Q: What does HSE06@PBE give for rhombohedral SrSnNCl in R3m?
A: The calculated widest gap near the Fermi level is 2.302 eV and the calculated gap between filled and empty levels is 2.302 eV.

Task: estimate the LDA result for a (110)-oriented surface of zinc-blende iron mononitride (8.9 Å thick layer) (remark: doubtful).
Answer: work function 5.3 eV

Task: estimate the GGA-PBE result for a sheet of Hf4PtS8TeSe.
Answer: ionization energy 5.1 eV

Task: estimate the r²SCAN result for a substitutional Cl impurity at the Se site (ClSe) in chalcopyrite copper aluminum diselenide in I-42d (on 1 of 16 sublattice sites).
Answer: lattice constant a 5.641 Å, lattice constant c 11.01 Å, mean distance from the doped site to its 4 nearest neighbours 3.016 Å and change in volume per atom 1.373 %

Q: What does LDA give for tetragonal indium bismuthide in P4/nmm (remark: doubtful)?
A: The density of states within about 0.2 eV of the Fermi level is 0.301 states/eV per atom.

Q: What does PBE0@PBE give for a (11-20)-oriented surface of trigonal GaAl2PAs2 in P3m1 (4.0 Å thick layer)?
A: The calculated smallest direct gap is 3.432 eV.

Task: estimate the r²SCAN result for a (100)-oriented surface of orthorhombic Ge3Si2C in Imm2 (5.5 Å thick layer).
Answer: surface energy 1.3 J/m²

Q: What does WC give for a substitutional Mg impurity at the Al site (MgAl) (site 2 of 5) in monoclinic GaAl5Sb6 in Pm (on 1 of 10 sublattice sites) (remark: doubtful: it includes the strain energy of another functional's geometry)?
A: The substitution energy is 0.5 eV.

Task: estimate the EAM (force field) result for tetragonal Fe2Pt3Pd3 in P4mm.
Answer: elastic constant C44 95.66 GPa and Poisson's ratio (Hill average) 0.361

Task: estimate the PBE0 result for a neutral Sn-on-Si antisite defect (SnSi) (site 1 of 2) in trigonal SnGe9Si2 in P3m1 (36-site supercell).
Answer: calculated widest gap near the Fermi level 0.405 eV and calculated gap between filled and empty levels 0.405 eV

Task: estimate the PET-OMat-S+D3(BJ) (machine-learned potential) result for a neutral S vacancy defect (VS) in a sheet of ordered SnSe0.5S1.5 (36-atom supercell, referenced to the pure elements).
Answer: formation energy 1.8 eV

Q: What does optB88-vdW give for a two-dimensional crystal of 1T-hafnium disulfide (1-layer slab)?
A: The formation energy is -1.7 eV per atom.

Q: What does GGA-PBE give for a substitutional Sb impurity at the S site (SbS) (next to 3 Hg and 1 Zn) in trigonal MgHgZn2S4 in P3m1 (on 1 of 16 sublattice sites) (remark: doubtful: the moment doesn't fit the electron count, so bands are partly filled on this k-mesh)?
A: The net spin moment of the cell is 0.558 μB and the largest spin moment on one atom is 0.106 μB.

Q: What does GGA-PBE give for monoclinic Mo3Ge2Si4 in C2/m?
A: The formation energy is -0.4 eV per atom.

Task: estimate the r²SCAN result for a two-dimensional crystal of SnPtSe4.
Answer: ionization energy 5.8 eV

Q: What does GGA-PBEsol give for a neutral Hf vacancy (site 1 of 2) in Hf2GeSiO8 in I-4 (24-atom cell, from the pure elements) (remark: doubtful: it includes the strain energy of another functional's geometry)?
A: The formation energy is 16.8 eV.

Q: What does r²SCAN give for a two-dimensional crystal of triclinic In2GaSe3 in P1 (1-layer slab)?
A: The electron affinity is 4.0 eV.

Task: estimate the HSE result for a substitutional Sb impurity at the Se site (SbSe) (site 3 of 3) in monoclinic ordered CdSe0.5Te0.5 in Cm (16.7% Sb doping) (remark: doubtful: the moment doesn't fit the electron count, so bands are partly filled on this k-mesh).
Answer: calculated widest gap near the Fermi level 0.816 eV, calculated gap between filled and empty levels 0.000 eV, net spin moment of the cell 0.501 μB and largest spin moment on one atom 0.113 μB

Task: estimate the GGA-PBEsol result for orthorhombic ordered Ga0.8Al0.2Sb in Imm2.
Answer: bulk modulus 52 GPa

Q: What does GGA-PBE give for a (110)-oriented surface of tetragonal TiNbRu2 in P4/mmm (8.6 Å thick layer) (remark: doubtful)?
A: The density of states within about 0.2 eV of the Fermi level is 0.790 states/eV per atom.

Q: What does PBE+D3(BJ) give for a substitutional N impurity at the S site (NS) (site 2 of 3) in trigonal ordered WS1.5Se0.5 in P3m1 (on 1 of 12 sublattice sites)?
A: The lattice constant a is 3.175 Å, the lattice constant c is 12.25 Å, the mean distance from the doped site to its 3 nearest neighbours is 2.004 Å and the change in volume per atom is -0.943 %.

Q: What does GGA-PBEsol give for MgAl2 in Cmcm?
A: The density of states within about 0.4 eV of the Fermi level is 0.411 states/eV per atom.

Task: estimate the PBEsol+D3 result for a (11-20)-oriented surface of CuPt-ordered GaP0.5As0.5 (5.9 Å thick layer).
Answer: electron affinity 5.0 eV

Q: What does r2SCANh give for the (11-20) surface of Ti2Pt2GeSi in R3m (8.3 Å film) (remark: doubtful: the step to a band edge, which was taken from another method's bands, may not hold here)?
A: The electron affinity is 4.0 eV.

Q: What does r2SCAN+rVV10 give for a (11-20)-oriented surface of WC-type niobium nitride in P-6m2 (5.8 Å thick layer)?
A: The density of states within about 0.2 eV of the Fermi level is 0.572 states/eV per atom.

Task: estimate the BLYP result for monoclinic ordered Ge0.5Si0.5P in Cm.
Answer: density of states within about 0.2 eV of the Fermi level 0.196 states/eV per atom and mean Fermi velocity 12.80 10⁵ m/s

Q: What does GGA-PBE give for trigonal PtNiAl3 in P3m1?
A: The lattice constant a is 4.146 Å, the lattice constant c is 5.086 Å, the density is 7.342 g/cm³, the mean distance to the nearest neighbour is 2.489 Å and the shortest distance between two atoms is 2.461 Å.

Task: estimate the MS2 result for a (110)-oriented surface of chalcopyrite cadmium germanium arsenide in I-42d (6.3 Å thick layer).
Answer: ionization energy 5.2 eV

Task: estimate the LAK result for hexagonal ordered Ta0.5Nb0.5S2 in P63/mmc.
Answer: density of states within about 0.4 eV of the Fermi level 0.521 states/eV per atom

Task: estimate the RPBE result for monoclinic YInGa4Al2N8 in Cm.
Answer: electron effective mass 0.19 electron masses

Q: What does r2SCAN+D3(BJ) give for the (11-20) surface of HgMg3S2Se2 in P3m1 (10.4 Å film)?
A: The calculated smallest direct gap is 2.150 eV.

Task: estimate the r²SCAN result for cubic ordered Al0.25Ga0.75N in P-43m (remark: doubtful: it includes the strain energy of another functional's geometry).
Answer: energy of mixing from GaN and AlN in the F-43m structure 0.279 meV/atom